Computed values

* wurtzite gallium nitride (P6_3mc), point defect Cu(Ga), charge -1, spin 1/2, about Cs symmetry, nucleus: Ga with 4 N at 1.92 to 1.97 Å, 3.14 Å from the atom with the most spin, mean of 2 alike: DD-PBE0 on HSE06 geometries ⁶⁹Ga quadrupole coupling constant -9.22 MHz, integrated spin magnetization in the atom's Voronoi volume 0.001 electrons